Simulation summary

According to mBEEF, Bi substituting for Sb in Hf4AlC2Sb (P-6m2) (1 in 4) has a DOS within ~0.4 eV of EF of 0.357 states/eV per atom.

At the vdW-DF-C09 level, the point defect Sn_Hf in 1T-HfTe₂ (P3̄m1, No. 164) (1 out of 9) (remark: doubtful: it includes the strain energy of another functional's geometry) shows a substitutional energy of 2.47 eV.

According to PET-OMAD-S (machine-learned potential), BeMg₂TeSeS (Cm, No. 8) has a bulk elastic modulus of 50 GPa.

According to MACE-MPA-0 (machine-learned potential), TiPt2Cu (P4/mmm) (remark: without LO-TO splitting) has a highest optical phonon frequency at Γ of 255 cm^-1.

According to r2SCAN, La₂Ni₂Ag (P4/mbm, No. 127) has a DOS within ~0.2 eV of EF of 0.662 states/eV per atom.

According to PBEsol0, HfTi₂SiO₈ (Cmmm, No. 65) has an optical absorption threshold at 10 per micron of 5.092 eV, a reflectivity at 589 nm of 13.62 %, an index of refraction at 589 nm of 2.170, a k (589 nm) of 0.000, an index of refraction at 193 nm of 2.232 and a k (193 nm) of 1.371.

At the r2SCAN+SOC level, the neutral point defect Nᵢ in Ba₃SrAu₄ (Im3̄m, No. 229) (32-atom supercell, referenced to the pure elements) (remark: doubtful: it includes the strain energy of another functional's geometry) shows a ΔEf of 0.27 eV.

According to PBE0@PBE, Ba₂HfO₄ (I4/mmm, No. 139) has a computed bandgap energy of 5.74 eV.

At the HSE06 level, the point defect Pb_Ca in inverse perovskite Ca₃TlN (1 out of 24) (remark: doubtful) shows a substitutional energy of 1.08 eV.

According to SOGGA, a (010) film of WIrCo2 (about 9 Å thick ({10-10} on the underlying hexagonal axes), with Rh for the outermost Ir) (remark: doubtful) has a net spin moment of 0.29 μB/atom.

According to r2SCAN, the point defect Ta_Nb in cubic BaNbO₃ (1 out of 8) (remark: doubtful: the k-mesh, or the interpolation on it, may be too coarse) has a DOS within ~0.4 eV of EF of 0.282 states/eV per atom.

At the HSE06 level, K3BAs2 (C2/c) shows a lattice constant a of 9.717 angstrom, a b lattice parameter of 9.130 angstrom and a c-axis length of 9.138 angstrom.

At the r2SCAN+SOC level, the (100) Pt₅Ag₆ surface (C2/m, No. 12) (9.1 Å thick layer) (remark: doubtful: it includes the strain energy of another functional's geometry) shows a γ_surf of 1.67 J m⁻².

According to PET-OMAD-S (machine-learned potential), the point defect Hf_Zr in Zr₂N₂Te (P3̄m1, No. 164) (1 out of 12) has a substitutional energy of 0.00 eV.

According to r2SCAN, Ag₂CuAl₂ (R3m, No. 160) has a lattice constant a of 2.858 angstrom and a c-axis length of 32.91 angstrom.

At the r2SCAN level, the neutral point defect Fᵢ in AcHgO₆I (P312, No. 149) (27 atoms/cell) shows a maximum atomic displacement in the host lattice of 0.303 angstrom.

At the PBEsol level, CaMgTi₂O₆ (Pmn2₁, No. 31) (remark: doubtful: the cell and its end members may not have kept one structure) shows a mixing energy relative to CaTiO₃ and MgTiO₃ in the Pnma structure of 18.95 meV per atom.

According to PBEsol, SiGeC₄N₈ (P4̄3m, No. 215) has an electron band mass of 1.13 m_0.

At the MACE-MPA-0 (machine-learned potential) level, CrIr₂Ru₃ (Amm2, No. 38) shows a volume of 13.8 A^3/atom.

According to r2SCAN, Se substituting for O (site 1 of 4) in HfVSi2O7 (C2) (1 in 21) (remark: doubtful) has a substitutional energy of 5.68 eV.

At the r2SCAN level, Ga₆Al₂P₃As₅ (Pm, No. 6) shows a lattice constant a of 7.905 angstrom, a b lattice parameter of 3.954 angstrom and a c-axis length of 11.18 angstrom.

According to rev-vdW-DF2, Sc2RhIn8 (P4/mmm) has a DOS within ~0.4 eV of EF of 0.406 states/eV per atom.

According to mBJ, GaAl₅As₆ (P4̄m2, No. 115) has an optical absorption threshold at 10 per micron of 3.223 eV, a reflectivity at 589 nm of 26.73 %, an index of refraction at 589 nm of 3.141, a k (589 nm) of 0.000, an index of refraction at 193 nm of 1.362 and a k (193 nm) of 2.749.

At the rVV10 level, the point defect P_S (site 2 of 3) in MoVS₃Se (Pmm2, No. 25) (1 out of 12) shows a substitutional energy of 1.76 eV.